First-principles data

crystal & space group & theory & net moment [μB/atom] \\
\hline
RbBa3Bi4O12 & R32 & r2SCAN & 0.00 \\
Cl1 Cu1 Se1 Te1 & P2₁/c & r²SCAN+rVV10 & 0.00 \\
ThAu2Al2 & I4/mmm & r2SCAN & 0.00 \\
As2 Mg1 O6 & P3̄1m & r²SCAN+rVV10 & 0.00 \\